We ran DFT (r2SCAN) on Ba2AlBiO6 in Fm-3m and found that its lowest optical phonon frequency at Γ (imaginary shown as negative) is 113.6 cm^-1. When CuTi2Ge in P4/mmm (+0.5% (001) biaxial strain) is calculated with DFT (r2SCAN), the lowest optical phonon frequency at Γ (imaginary shown as negative) is 114.9 cm^-1. We ran DFT (LDA) on SrCo2Pb2 in I4/mmm and found that its lowest optical phonon frequency at Γ (imaginary shown as negative) is 53.40 cm^-1. We ran HSE06+D3(BJ) on GaInBr6 in C2 and found that its lowest optical phonon frequency at Γ (imaginary shown as negative) is 58.88 cm^-1.